OH adsorbed on F-precovered Ir(211) with 14.6 F atoms per nm², 1.09 nm² cell; RPBE//rev-vdW-DF2 (remark: the same calculation in rev-vdW-DF2 missed its lab check on clean surfaces; the layer rearranges into a higher form than its reference, and a lower one may exist; the layer has a lower arrangement that the search missed); formation energy w.r.t. H2O(g) + H2(g): 1.06 eV; shift in adsorption energy vs. the clean surface (positive if weaker): 1.36 eV
a-In–Ga–Zn–O with cation ratio In:Ga:Zn = 2:1:2, O atom (neighbours Ga at 1.89 Å (which has 5 O), Zn at 2.07 Å (3 O), Zn at 2.07 Å (4 O), Zn at 2.12 Å (5 O), Zn at 2.32 Å (4 O); 3.16 Å from the defect) at an O vacancy (charge 0; the missing O was bonded to 1 Ga and 3 Zn; nearest metals Zn at 1.2 Å, Ga at 1.9 Å, Zn at 2.3 Å, Zn at 2.6 Å and Zn at 3.6 Å); r²SCAN (remark: such values missed their lab check; a learned potential made the glass); ¹⁷O quadrupole coupling constant (C_Q): -2.91 MHz; electric field gradient asymmetry parameter: 0.67
uncovered (111) face of In2O3 in its bixbyite form, C atom (in CHO2; bonded to H and 2 O) of reacted HCOOH (split into CHO2 (on In) and H (on O)), coverage 0.56 per nm²; r2SCAN on r2SCAN+rVV10 geometries (remark: other products may be lower); C Bader charge (ground state): 1.67 e
oxygen vacancy with an added nitrogen atom near the interface of orthorhombic Hf0.5Zr0.5O2(100) deposited on amorphous Al2O3, 0.0 Å into the amorphous Al2O3 from interface 1; HSE (remark: one site in one model; a lower structure may be missing; includes a wider rearrangement of the stack; its depth differs with its charge; not checked against measurements); binding energy (positive if bound) relative to a free N atom (Fermi level at the VBM of orthorhombic Hf0.5Zr0.5O2): 6.14 eV
a-In–Ga–Zn–O with cation ratio In:Ga:Zn = 2:1:3, O atom (bonded to 1 In and 3 Zn at 1.93 to 2.17 Å), defect-free, quenched sample 4; r²SCAN (remark: such values missed their lab check; a learned potential made the glass); ¹⁷O quadrupole coupling constant (C_Q): -1.24 MHz; electric field gradient asymmetry parameter: 0.73
Ta-doped β-Ga2O3 (C2/m, 4.17% of Ga sites substituted, 1.6×10²¹ cm⁻³), periodic array of neutral dopants, site beside 6 O, at the undoped r2SCAN lattice, site symmetry m, no spin-orbit coupling; TASK on r2SCAN geometries (remark: the same calculation in HSE06 missed its lab check; the band is ill-defined, so it's taken as rigid; dopant states pin the Fermi level, so the carrier count is an estimate); Fermi energy EF above the valence-band maximum (VBM): 5.273 eV; shift of the absorption edge to higher energy: 1.228 eV
the gas-phase dissociation LaCl3(CO) → LaCl3 + CO; PBE0-D3(BJ)//ωB97X-D3(BJ) (remark: not checked against measurements); bond dissociation energy at 0 K: 0.48 eV
amorphous InGaZnO4 of low density (5.24 g/cm³), O atom (bonded to 2 Ga and 1 Zn; 3.08 Å from the defect) at an O vacancy with one H 2.5 Å away (charge -1; as H on metal; the missing O was bonded to 2 In and 2 Zn; the metals nearest to the vacant site are In at 1.7 Å, Zn at 1.8 Å, In at 2.1 Å, Zn at 2.3 Å and Ga at 3.4 Å); LAK on r2SCAN geometries (remark: such values missed their lab check; a learned potential made the glass; it may ionize in a larger cell; metals trap two of the electrons, and in HSE06 such forms are almost never as stable as charge +1); ¹⁷O quadrupole coupling constant (C_Q): 4.91 MHz
gas-phase formation of GeH3Br and H2 from GeH4 and HBr by protonolysis; r2SCAN-D4//ωB97X-D3(BJ) (remark: the same calculation in ωB97M-V missed its lab check on activation energies); 298 K activation enthalpy for the singlet channel measured from the separated-reactant asymptote: 144.0 kJ/mol
WH2Br3 + SiH4 → WH3Br2 + SiH3Br (gas-phase ligand exchange); CCSD(T)//ωB97X-D3(BJ) (remark: not checked against measurements; strong spin-orbit coupling is left out; its basis overbinds saddles with such heavy atoms, so the barrier is probably too low); activation enthalpy at 298 K relative to the separated reactants on the doublet surface: 59.0 kJ/mol
P42/nmc Hf0.5Zr0.5O2 containing 3.12% uncompensated V_O per O site, clamped to the polar phase's (111) plane at 0% biaxial strain, in its own lowest orientation, one quasi-random Hf16Zr16O62 cell; r²SCAN (remark: the same calculation in r2SCAN+rVV10 missed its lab check); total energy difference with respect to the Pca2_1 ferroelectric film: 46.2 meV per formula unit
HfZrO4 [Pc], W on Hf's site, polar orthorhombic phase, Hf and Zr in alternate (001) planes, charge -1, spin 3/2, about C1 symmetry, nucleus: O with 2 Zr at 2.01 to 2.14 Å and 1 W at 2.06 Å, 2.06 Å from the atom with the most spin; PBEsol on HSE06 geometries (remark: the sign means little, as η is near 1); ¹⁷O quadrupole coupling constant: -2.28 MHz